HSE06 gives the (1 1 0) surface of Co2 Pt1 (space group #139) (5.6 Å thick) a N(E) within ~0.2 eV of E_F of 0.361 states/eV per atom, a spin polarisation near the Fermi level of -40.30 % and a maximum spin magnetic moment on a single atom of 2.214 Bohr magnetons.
r²SCAN predicts that a neutral Au-site vacancy (4-fold site) in Au1 Se1 Te1 (space group #13) (24-atom supercell, referenced to the pure elements) has an E_f of 1.07 eV.
PET-OMAD-S (machine-learned potential) gives the (010) surface of Ga2AlAsSe3 (space group Cm) (5.8 Å film) (remark: doubtful: the cell's symmetry or starting geometry may have kept it from a lower structure) an E_surf of 0.54 J/m2.
r²SCAN predicts that the (0001) surface of Rh1 Ru2 (space group #164) (12.8 Å thick) has a mean distance to the closest neighbouring atom of 2.627 Å, a film thickness (nucleus to nucleus) of 10.59 Å and a shortest interatomic contact of 2.626 Å.
r2SCAN+SOC gives W substituting for Mo (site 2 of 3) in NbVMo6 (space group P4/mmm) (1 in 24) a ΔE_sub of -0.03 eV.
r²SCAN gives a (100) thin film of Ag1 F5 K1 (thickness ≈ 13 Å, indices referred to the ordered cell) a WF of 8.83 eV.
HSE03 predicts that an ultrathin sheet of Bi1 Sb1 Te3 (space group #160) (2-layer stack) has a calculated electronic band gap of 0.75 eV.
GGA-PBEsol gives the (0 1 0) surface of C3 Ge1 Si3 Sn1 (space group #38) (10.3 Å thick) an E_surf of 1.43 J/m2.
r2SCAN+rVV10 predicts that Zr3RhPd2Al3 (space group P-62m) has a N(E) within ~0.2 eV of E_F of 0.573 states/eV per atom.
BEEF-vdW predicts that Bi incorporated on the Pb sublattice (site 2 of 5) in Pb5 Se2 Sn2 Te5 (space group #8) (sublattice concentration 1/15) has a calculated max. energy gap near E_F of 0.365 eV and a calculated E_gap (HOMO-LUMO) of 0.000 eV.
GGA-PBEsol predicts that a (0001) film of MoRu2 (about 13 Å thick, with Co for the outermost Ru) has a mean distance to the closest neighbouring atom of 2.534 Å, a thickness t measured between outermost atomic centres of 10.37 Å and a shortest interatomic distance between a substituted site and the remainder of the film of 2.481 Å.
HSE06 predicts that the (1 1 0) surface of Al1 Mo4 Nb5 (space group #123) (4.6 Å thick) has a calculated electronic band gap of 0.00 eV.
SOGGA gives Co substituting for Pd in Sc2Pd (space group Fd-3m) (1 in 8) (remark: doubtful: it includes the strain energy of another functional's geometry) a ΔE_sub of 1.18 eV.
HSE06 gives the (001) surface of BiGaO3 (space group P21/c) (15.1 Å film) a calculated electronic band gap of 4.22 eV.
HSE06 gives Si incorporated on the C sublattice (next to 1 Al) in Al3 C4 Y5 (space group #127) (sublattice concentration 1/16) a ΔE_sub of 1.84 eV.
HSE06+D3(BJ) predicts that Al3 Ga1 S2 Se1 Te1 (space group #8) has an onset energy of strong light absorption (abs. coeff. 10/μm) of 3.305 eV, a reflectance at 589 nm of 21.79 %, a refractive index n (λ = 589 nm) of 2.751, an extinction coefficient at 589 nm of 0.011, a refractive index n (λ = 193 nm) of 2.478 and an extinction coefficient at 193 nm of 2.365.
LDA predicts that TaNbCo4Al2 (space group P4/mmm) (remark: doubtful: it includes the strain energy of another functional's geometry) has an enthalpy of mixing ΔH_mix from the Fm-3m end members NbCo2Al and TaCo2Al of -0.135 meV atom⁻¹.
GGA-PBEsol gives Co4 Ir1 Ni2 (space group #160) a N(E) within ~0.2 eV of E_F of 1.219 states/eV per atom, a spin polarisation near the Fermi level of -41.19 % and a maximum spin magnetic moment on a single atom of 1.724 Bohr magnetons.
GGA-PBEsol gives Y2Cu2GeSn (space group P3m1) a N(E) within ~0.2 eV of E_F of 0.171 states/eV per atom, a Hill shear modulus of 59.96 GPa, a Young's modulus E in the Hill approximation of 148.1 GPa, an elastic tensor component C11 of 181.4 GPa, an elastic tensor component C12 of 68.95 GPa and an elastic tensor component C13 of 56.73 GPa.
r²SCAN predicts that the (0 1 0) surface of ordered AgTe0.5S1.5 (space group #9) (17.0 Å thick) has a valence band maximum below the vacuum level of 5.29 eV.
LDA predicts that the (11-20) surface of MgZr2N (space group R3m) (9.8 Å film) has a WF of 3.32 eV.
SevenNet-0 (machine-learned potential) gives Ta2NbVN4 (space group P-6m2) an elastic tensor component C44 of 76.00 GPa, a ν (Hill average) of 0.340, a polycrystalline longitudinal elastic wave velocity v_l of 6.696 km/s, a transverse wave speed c_T in a polycrystalline solid of 3.298 km/s and an elastic-constant Debye temperature T_D of 501.2 K.
PET-OMat-S (machine-learned potential) predicts that a neutral Sr-site vacancy in Ca2 O6 Sr1 Te1 (space group #148) (40-atom supercell, referenced to the pure elements) has an E_f of 7.34 eV.
LDA predicts that Al4 Co3 Rh1 (space group #123) has a N(E) within ~0.4 eV of E_F of 0.459 states/eV per atom.
N12 predicts that the (1 0 0) surface of Al2 Ga2 Mn3 (space group #12) (4.0 Å thick) has a net magnetization of 1.13 Bohr magnetons per atom.
r²SCAN predicts that a neutral S-site vacancy (next to 1 Cd and 3 Zn) in Cd1 S3 Se1 Zn3 (space group #38) (cell size N_atoms = 32) has an average outward displacement of the defect's nearest neighbors of -0.141 Å and a maximum host-atom displacement of 0.948 Å.
HSE06 predicts that neutral antisite Sb on the Ge sublattice in Ge1 Sb1 V6 (space group #200) (cell size N_atoms = 32) has a N(E) within ~0.4 eV of E_F of 0.597 states/eV per atom.
MACE-MPA-0 (machine-learned potential) predicts that Co3 Fe1 Ni6 Pt2 V4 (space group #5) has a bulk modulus B_0 of 210 GPa.
B1WC predicts that Cd1 Pb3 Se6 Sn2 (space group #1) has a calculated max. energy gap near E_F of 0.901 eV and a calculated E_gap (HOMO-LUMO) of 0.901 eV.
r²SCAN predicts that the (111) surface of UIr3 (space group Pm-3m) (6.9 Å film) has a mean distance to the closest neighbouring atom of 2.760 Å, a film thickness (nucleus to nucleus) of 4.899 Å and a shortest interatomic contact of 2.725 Å.
GGA-PBEsol gives Cl3 I1 Na2 Sn1 (space group #38) an average distance d_avg from Cl to the 4 nearest atoms of 2.852 Å.
HSE06 predicts that W substituting for Sn in Cu3Sn (space group P63/mmc) (25% W) has a N(E) within ~0.4 eV of E_F of 0.266 states/eV per atom.